Calculated properties

DFT-r2SCAN run on Ca2RhH6 (I4/mmm) finished: density ρ = 3.59 g/cm3, energy above the convex hull of competing phases = 9 meV atom⁻¹, atomisation energy per atom = 3.26 eV per atom, total density of states (TDOS) at E_F = 0.07 per eV per atom
r2SCAN+rVV10 run on Li2AgBiSe3 (Cc) finished: computed band gap E_g = 1.9 eV